Q: What does r²SCAN+rVV10 give for Bi5Cs3Cu2S10 (Pnnm, orthorhombic)?
A: The elastic stiffness C11 is 63.4 GPa, the elastic stiffness C12 is 18.9 GPa, the elastic stiffness C13 is 30.8 GPa, the elastic stiffness C22 is 48.3 GPa, the elastic stiffness C23 is 17.3 GPa and the elastic stiffness C33 is 84.1 GPa.

Task: estimate the r²SCAN+rVV10 result for C14H8Cl4N2OS (P-1, triclinic).
Answer: effective electron mass at 9° to the a* axis 3.2 m₀ and me* at 9° from b 20 m₀

Task: estimate the r²SCAN result for Li2Mg3O6Pu (C2/m, monoclinic).
Answer: electron effective mass in a direction tilted 14 degrees from the perpendicular to the ab plane 6.6 m₀, electron effective mass along a direction 14° from [100] 23 m₀ and electron effective mass along the b axis 25 m₀

Q: What does r²SCAN give for Fe3ScTi2 (P4/mmm, tetragonal) (remark: metallic, and in good metals electrons carry most of the heat)?
A: The B/G is 2.51, the longitudinal wave speed cL is 4.86 km s⁻¹, the shear wave velocity is 2.48 km s⁻¹, the mean acoustic wave velocity is 2.78 km s⁻¹, the θD is 338 K and the minimum phonon thermal conductivity is 0.91 W/(m K).